Simulation summary

At the DFT-PBEsol level, intergranular diffusion of boron along the Σ3(111)[1-10] symmetrical tilt boundary of bcc tungsten (remark: the same calculation in r2SCAN missed its lab check) shows a segregation energy from the energetically most favorable site in bulk tungsten (negative if exothermic) of -3.51 eV.